Calculated properties

Formula & Case & Functional & Energy of formation [eV per atom] \\
\hline
Zn4PbGe3O8 & sheet & PBE & -1.03 \\